Simulation summary

Q: What does PBE give for AlAsGaIn2P3 (Cm, monoclinic)?
A: The atomic volume is 24.2 Å3/atom.

Task: estimate the revPBE result for N_i^{0} in δ-MoN (P63mc, hexagonal) (cell size N_atoms = 32).
Answer: DOS near EF (about ±0.4 eV) 0.428 states/eV per atom